DFT results

Crystal; Functional; E_a from the adsorbed reactant [eV]
the reaction Ti(NH2)I3* → TiI3* + NH2* on N/Ti-terminated TiN(100); RPBE//rev-vdW-DF2; 1.54